Computed values

formula	space group	system	theory	remark	result
wurtzite GaN	P63mc	As on N's site next to a vacancy of Ga, net spin 1 μB at charge -2 and 0 μB at charge -3	DFT (r2SCAN)	one charge would lose its carrier to a band	ΔQ in the one-dimensional configuration coordinate diagram (-2/-3) 1.63 amu^½ Å; largest shift in atomic position between the relaxed -2 and -3 charge states 0.16 angstrom
diamond cubic Si	-	Ga–vacancy pair, spin magnetic moments of 0 and 1 μB in charge states +1 and 0, respectively	hybrid DFT (HSE06)	-	ΔQ in the one-dimensional configuration coordinate diagram (+1/0) 3.11 amu^½ Å; largest shift in atomic position between the relaxed +1 and 0 charge states 0.31 angstrom